CaCoOS (Cmc21), neutral Co interstitial, 32-atom cell, from the pure elements by r2SCAN => defect formation energy 2.24 eV
WSeTe (#59), neutral Se vacancy defect, 24 atoms per supercell, pure elements as reference by rVV10 => defect formation energy 2.92 eV
Ba6AgN (#148), neutral Ba vacancy defect, 32 atoms per supercell, pure elements as reference by HSE06 (remark: doubtful: it includes the strain energy of another functional's geometry) => defect formation energy 0.22 eV
Y4PtAl3 (Pmm2), neutral Al-on-Pt antisite, 32-atom cell, from the pure elements by HSE06 (remark: doubtful: it includes the strain energy of another functional's geometry) => defect formation energy 1.90 eV
LaAu4Ga3 (#123), neutral Au interstitial, 32 atoms per supercell, pure elements as reference by N12 (remark: doubtful: it includes the strain energy of another functional's geometry) => defect formation energy -0.20 eV
VMo2 (I4/mmm), neutral C interstitial, 27-atom cell, Mo-rich by PET-OMat-S (machine-learned potential) => defect formation energy 0.25 eV
Ga8P5Sb3 (#6), neutral P-on-Ga antisite defect (site 7 of 8), 32 atoms per supercell, pure elements as reference by HSE06 (remark: doubtful: it includes the strain energy of another functional's geometry) => defect formation energy 1.99 eV
LiH3NI (#4), neutral H vacancy defect (site 2 of 3), 48 atoms per supercell, pure elements as reference by PET-OMat-S (machine-learned potential) (remark: doubtful: it includes the strain energy of another functional's geometry) => defect formation energy 2.55 eV
Hf2VS4Se2 (#164), neutral vanadium vacancy defect, 36 atoms per supercell, pure elements as reference by rVV10 => defect formation energy 3.36 eV
Nb2V5Mo5 (#12), neutral vanadium-on-Nb antisite defect, 36 atoms per supercell, pure elements as reference by r2SCAN+SOC (remark: doubtful: it includes the strain energy of another functional's geometry) => defect formation energy -0.09 eV
Sr4ScTi3O12 (#229), neutral Sc-on-Ti antisite defect, 40 atoms per supercell, pure elements as reference by PET-OMAD-S (machine-learned potential) => defect formation energy 2.53 eV
TiBiAl2O6 (#146), neutral Ti vacancy defect, 40 atoms per supercell, pure elements as reference by MACE-MPA-0 (machine-learned potential) => defect formation energy 1.72 eV
CaZrF6 (#67), neutral Ca vacancy defect, 32 atoms per supercell, pure elements as reference by HSE06 (remark: doubtful: it includes the strain energy of another functional's geometry) => defect formation energy 14.95 eV
MgC5P2H16O9Cl2 (#2), neutral O vacancy defect (site 1 of 9), 70 atoms per supercell, pure elements as reference by r2SCAN+rVV10 => defect formation energy 3.57 eV
LaZrGe (P4/nmm), neutral Zr-on-La antisite, 24-atom cell, from the pure elements by PBEsol => defect formation energy 0.50 eV
In8N3As5 (#119), neutral As vacancy defect (site 1 of 2), 32 atoms per supercell, pure elements as reference by PBEsol => defect formation energy 1.09 eV
La2Ag3Zn4In (#115), neutral Ag vacancy defect (4-fold site), 30 atoms per supercell, pure elements as reference by r2SCAN => defect formation energy 1.06 eV
PdAuIn4 (#123), neutral Pd-on-Au antisite defect, 24 atoms per supercell, pure elements as reference by r2SCAN => defect formation energy -0.54 eV
CdHg2ZnS4 (#160), neutral S vacancy defect (next to 3 Cd and 1 Hg), 32 atoms per supercell, pure elements as reference by rMS-RPBEl (remark: doubtful: it includes the strain energy of another functional's geometry) => defect formation energy 1.39 eV
Zr3IrRh2Zn3 (P31m), neutral Rh vacancy, 27-atom cell, from the pure elements by HSE06 (remark: doubtful: it includes the strain energy of another functional's geometry) => defect formation energy 2.87 eV
In2Ga2S3Te (#6), neutral Te-on-In antisite defect (6-fold site), 32 atoms per supercell, pure elements as reference by HSE06 (remark: doubtful: it includes the strain energy of another functional's geometry) => defect formation energy 2.34 eV
NbIr7 (#225), neutral Ir vacancy defect (next to 10 Ir and 2 Nb), Nb-rich environment, 32 atoms per supercell by HSE06 (remark: doubtful: it includes the strain energy of another functional's geometry) => defect formation energy 2.40 eV
rhombohedral CdSnO3, neutral Cd interstitial, 40 atoms per supercell, pure elements as reference by PBEsol (remark: doubtful: the cell, or its vacuum, may be too small for this result) => defect formation energy 2.50 eV
TaMoC2 (#174), neutral Ta vacancy defect (site 2 of 3), 36 atoms per supercell, pure elements as reference by SG4 => defect formation energy 7.84 eV
YCu2Sb2S2O4 (#139), neutral Cu vacancy defect, 44 atoms per supercell, pure elements as reference by LDA (remark: doubtful: it includes the strain energy of another functional's geometry) => defect formation energy 1.21 eV
BeCdSe2 (#115), neutral Be vacancy defect, 32 atoms per supercell, pure elements as reference by PBEsol => defect formation energy 3.05 eV
La2Rh3PtP4 (#21), neutral interstitial C atom, 30 atoms per supercell, pure elements as reference by r2SCAN+SOC (remark: doubtful: it includes the strain energy of another functional's geometry) => defect formation energy 2.24 eV
Au6CuInSn8 (#164), neutral Cu interstitial, 48 atoms per supercell, pure elements as reference by r2SCAN => defect formation energy 0.14 eV
Ca6Au5Cu (#65), neutral Ca-on-Au antisite defect (site 1 of 3), 36 atoms per supercell, pure elements as reference by PBEsol (remark: doubtful) => defect formation energy 1.82 eV
Pd4CuGaAs (P4/mmm), neutral Pd-on-Ga antisite, 28-atom cell, from the pure elements by r2SCAN+D3(BJ)-ATM => defect formation energy 1.28 eV
Mg2PbSnS4 (#10), neutral Mg vacancy defect (site 2 of 2), 32 atoms per supercell, pure elements as reference by r2SCAN => defect formation energy 2.99 eV
ZrFe4Al8 (C2/m), neutral Zr-on-Al antisite (14-fold site), 26-atom cell, from the pure elements by PET-OMat-S (machine-learned potential) => defect formation energy 0.31 eV